## Be:HfO2 in the non-polar Pbcn phase, with Be on 3.12% of cation sites and compensating V_O on 1.56% of O sites, coherent with the (001) plane of the polar phase at -2% biaxial strain, in its own most stable orientation, one SQS supercell (Hf31BeO63)
r2SCAN+rVV10 results
volume per cation: 36.01 Å3
average in-plane stress (positive = tensile, negative = compressive): -2.0 GPa